{"compound": "Q³ α-cristobalite SiO₂(101) surface (4.9 SiOH nm⁻²)", "system": "band of the O-H stretch of weakly hydrogen-bonded OH bonded to Al and Si (one mode per cell) at the reacting site before the step Al-O-H* + HfCl4 → Al-O-HfCl3* + HCl (earlier: AlMe3 monomer binds at O-H and loses Me as CH4, then H2O replaces the grafted group's Me with OH, releasing CH4 (twice)), 1.6 nm² supercell", "method": "DFT-PBEsol", "remark": "such values missed their lab check in r2SCAN+rVV10", "ω_harm [cm⁻¹]": 3304}